| crystal | space group | functional | computed energy by which the lowest direct gap exceeds the band gap with the DD-RSH-CAM functional [eV] |
|---|---|---|---|
| KTaO₃ (potassium tantalate) | R3̄ | DD-RSH-CAM with spin-orbit coupling | 0.14 |
| Ba₂YTaO₆ (barium yttrium tantalate) | I4/m | DD-RSH-CAM with spin-orbit coupling | 0.00 |